First-principles data

r²SCAN+D3(BJ)-ATM run on Mg2PdAl in P6_3/mmc, (0001) slab, film 8.6 angstroms in thickness finished: work function φ = 2.98 eV
DFT (PBEsol) run on Ta4Nb3N7 in P-6m2, point defect C_N (site 4 of 4), doped with 3.57% carbon (remark: doubtful) finished: total magnetization of the cell = 0.163 μB, max. atomic spin moment m_s = 0.008 μB